amorphous In-Zn mixed oxide with a molar In-to-Zn ratio of 1:1, O atom (neighbours Zn at 1.93 Å (which has 4 O), Zn at 1.96 Å (4 O), Zn at 2.01 Å (4 O), In at 2.22 Å (6 O)), defect-free, melt-quenched sample 3, broadened by 1 eV, energy scale aligned to the experimental peak of ZnO | r²SCAN with a full core hole (remark: such values missed their lab check; a learned potential made the glass) | O K-edge absorption onset at a cross section of 0.25 Mb: 532.14 eV | center of mass of the O K-edge XAS spectrum between 528 and 548 eV: 538.42 eV | O K-edge XANES peak energy (peak 1 of 2): 534.4 eV | O K-edge NEXAFS peak energy (2nd peak out of 2): 537.4 eV
a-InGaZnO4 cooled at a rate of 3 × 10¹² K/s, O atom (neighbours Ga at 1.90 Å (which has 4 O), Ga at 2.06 Å (5 O), In at 2.17 Å (5 O), In at 2.27 Å (5 O); 3.26 Å from the defect) at an O vacancy (charge +2; the missing O was bonded to 1 In, 1 Ga and 2 Zn; nearest metals Zn at 2.1 Å, Zn at 2.2 Å, Ga at 2.2 Å, In at 2.3 Å and Ga at 2.9 Å), convolved with a 1 eV broadening function, energies calibrated on the observed peak of ZnO | LAK with a full core hole on r²SCAN geometries (remark: such values missed their lab check; a learned potential made the glass) | O K-edge absorption onset at a cross section of 0.25 Mb: 532.20 eV | center of mass of the O K-edge XAS spectrum between 528 and 548 eV: 538.58 eV | O K-edge XANES peak energy (peak 1 of 3): 533.7 eV | O K-edge NEXAFS peak energy (2nd peak out of 3): 536.1 eV | energy of the 3rd of 3 absorption maxima at the oxygen K edge: 545.1 eV